compound; system; functional; remark; bond dissociation energy at 0 K [eV]
the gas-phase dissociation TaCl5(C2H4) → TaCl5 + C2H4; -; r²SCAN-D4//ωB97X-D3(BJ); not checked against measurements; 0.27
the gas-phase dissociation ZnMeBr → ZnBr + CH3; -; CCSD(T)//ωB97X-D3(BJ); not checked against measurements; 3.24
splitting of a free TaCl5(NH3) molecule into neutral TaCl4(NH3) and Cl fragments; -; r²SCAN-D4//ωB97X-D3(BJ); not checked against measurements; 3.94
gas-phase fragmentation of Zn(CF3) into atomic zinc and CF3; -; ωB97M-V//ωB97X-D3(BJ); not checked against measurements; 0.74
the gas-phase dissociation RuCl3(OH) → RuCl3 + OH; -; CCSD(T)//ωB97X-D3(BJ); "not checked against measurements; some of this molecule's thresholds have a large triples correction"; 2.66
gas-phase dissociation Hf(NEt2)3 → Hf(NEt2)2 + NEt2; -; ωB97M-V//ωB97X-D3(BJ); not checked against measurements; 3.83
splitting of a free AsOF3 molecule into neutral AsF3 and O fragments; -; B2GP-PLYP-D3(BJ)//ωB97X-D3(BJ); not checked against measurements; 2.74
splitting of a free SnF(NH2)3 molecule into neutral Sn(NH2)3 and F fragments; -; B2GP-PLYP-D3(BJ)//ωB97X-D3(BJ); not checked against measurements; 4.97
the gas-phase dissociation Ta(NEt2) → Ta + NEt2; -; ωB97M-V//ωB97X-D3(BJ); "not checked against measurements; an atom's spin-orbit lowering may be too small"; 3.35
gas-phase fragmentation of Ga(PH3) into atomic gallium and PH3; -; ωB97M-V//ωB97X-D3(BJ); not checked against measurements; 0.14
splitting of a free C2H3Cl molecule into neutral CH2CCl and H fragments; parent molecule: chloroethylene; B2GP-PLYP-D3(BJ)//ωB97X-D3(BJ); not checked against measurements; 4.56
gas-phase dissociation Ta(CH2Ph)Cl4 → Ta(CH2Ph)Cl3 + Cl; -; ωB97M-V//ωB97X-D3(BJ); not checked against measurements; 3.70
the gas-phase dissociation Ga(NEt2)2 → Ga(NEt2) + NEt2; -; PBE0-D3(BJ)//ωB97X-D3(BJ); not checked against measurements; 0.98
gas-phase dissociation Ir(hfac)(C2H4)2 → Ir(C2H4)2 + hfac; hfac: hexafluoroacetylacetonato; r²SCAN-D4//ωB97X-D3(BJ); not checked against measurements; 4.14
gas-phase dissociation IrCp(chd) → Ir(chd) + Cp; chd: 1,3-cyclohexadiene; B2GP-PLYP-D3(BJ)//ωB97X-D3(BJ); not checked against measurements; 5.71
splitting of a free TiF4 molecule into neutral TiF3 and F fragments; -; PBE0-D3(BJ)//ωB97X-D3(BJ); not checked against measurements; 5.59
gas-phase dissociation BH(NEt2) → B(NEt2) + H; -; PBE0-D3(BJ)//ωB97X-D3(BJ); not checked against measurements; 3.11
the gas-phase dissociation VEtCl3 → VEtCl2 + Cl; -; PBE0-D3(BJ)//ωB97X-D3(BJ); not checked against measurements; 3.33
gas-phase fragmentation of Zr(OH) into atomic zirconium and OH; -; r²SCAN-D4//ωB97X-D3(BJ); "not checked against measurements; an atom's spin-orbit lowering may be too small"; 5.18
the gas-phase dissociation SnCl(OH)3 → Sn(OH)3 + Cl; -; B2GP-PLYP-D3(BJ)//ωB97X-D3(BJ); not checked against measurements; 3.68
gas-phase homolysis Co(C3H5) → Co + C3H5• (allyl); -; CCSD(T)//ωB97X-D3(BJ); not checked against measurements; 2.17
removal of SiH3 from gaseous Si(SiH3)F to leave SiF; -; PBE0-D3(BJ)//ωB97X-D3(BJ); not checked against measurements; 2.34
gas-phase dissociation BH(NMe3) → BH + NMe3; -; PBE0-D3(BJ)//ωB97X-D3(BJ); "not checked against measurements; a ground state's spin is unsure"; 1.20
gas-phase dissociation SnCl2(NEtMe) → SnCl2 + NEtMe; -; r²SCAN-D4//ωB97X-D3(BJ); not checked against measurements; 1.08
the gas-phase dissociation ZnCl → Zn + Cl; -; ωB97M-V//ωB97X-D3(BJ); not checked against measurements; 2.12
splitting of a free RuO2H molecule into neutral RuO2 and H fragments; -; B2GP-PLYP-D3(BJ)//ωB97X-D3(BJ); not checked against measurements; 2.64
removal of C2H4 from gaseous Ir(C2H4)2 to leave Ir(C2H4); -; PBE0-D3(BJ)//ωB97X-D3(BJ); not checked against measurements; 2.36
splitting of a free CI3 molecule into neutral CI2 and I fragments; -; B2GP-PLYP-D3(BJ)//ωB97X-D3(BJ); not checked against measurements; 1.99
splitting of a free SnF2(OH)2 molecule into neutral SnF(OH)2 and F fragments; -; ωB97M-V//ωB97X-D3(BJ); not checked against measurements; 4.70
splitting of a free MoSF3 molecule into neutral MoF3 and S fragments; -; r²SCAN-D4//ωB97X-D3(BJ); not checked against measurements; 4.21
gas-phase dissociation SnEt2Cl2 → SnEt2Cl + Cl; -; B2GP-PLYP-D3(BJ)//ωB97X-D3(BJ); not checked against measurements; 4.03
the gas-phase dissociation CFCl → CCl + F; -; r²SCAN-D4//ωB97X-D3(BJ); not checked against measurements; 4.93